DFT results

Crystal, Space group, Case, Method, Lowest optical phonon at the zone centre (negative if imaginary) [cm⁻¹]
monoclinic ordered Cd0.25Zn0.5Hg0.25Se0.25Te0.75, No. 8, -, Stillinger-Weber (force field), 62.59
monoclinic Te4Sb3AsCl4, No. 8, "(001) biaxial strain, ε = -1%", rVV10, 37.88